First-principles data

Formula & Symmetry & Case & Method & Result \\
\hline
Sr$_{2}$TiRuO$_{6}$ & P4/mmm & - & DFT (PBE) & density of states within about 0.2 eV of the Fermi level 0.347 states/eV per atom \\
LaGe & Pnma & - & r2SCAN+rVV10 & density of states within about 0.2 eV of the Fermi level 0.764 states/eV per atom \\
Pt$_{2}$Ni$_{2}$GeSi$_{3}$ & Pm & +1.5% uniaxial deformation along [100] & WC & density of states within about 0.2 eV of the Fermi level 0.261 states/eV per atom \\
Pb$_{2}$TiRuO$_{6}$ & P4/mmm & - & rVV10 & density of states within about 0.2 eV of the Fermi level 0.354 states/eV per atom; spin polarisation near the Fermi level 20.57 % \\